With HSE06-D3(BJ)//r2SCAN+rVV10, we obtain for chlorotrimethylsilane adsorbed on a-SiO₂ with a surface OH coverage of 4.1 per nm² (1.45 nm² cell) (remark: not checked against measurements; one patch of a glass that a learned potential made; the slab has a lower form) a molecular adsorption energy (negative if bound) of -0.99 eV.

With r2SCAN+rVV10, we obtain for MoO2Cl2 adsorbed on a full inhibitor layer of trichloro(propyl)silane (bound by Si(nPr)Cl3 + H* → SiC3H7Cl2* + HCl; 2.6 per nm²) on amorphous Si3N4 with 4.3 NH2 and 4.3 NH per nm² (1.16 nm² cell) (remark: not checked against measurements; one patch of a glass that a learned potential made; the slab has a lower form) a molecular adsorption energy (negative if bound) of -0.56 eV.

With r2SCAN+rVV10, we obtain for MoOCl4 adsorbed on a full inhibitor layer of (dimethylamino)trimethylsilane (bound by SiMe3(NMe2) → SiC5H14N* + ½ H2; 2.0 per nm²) on pristine W(110) (1.48 nm² cell) (remark: not checked against measurements; the inhibitors move aside, over an unknown barrier) a molecular adsorption energy (negative if bound) of -4.74 eV.

Calculations on tetrakis(tert-butoxo)hafnium adsorbed on a full inhibitor layer of acetic acid (bound by AcOH → C2H3O2* + ½ H2; 7.6 per nm²) on pristine Ru(0001) (1.57 nm² cell) with optB88-vdW//r2SCAN+rVV10 (remark: not checked against measurements) yield a molecular adsorption energy (negative if bound) of -1.01 eV.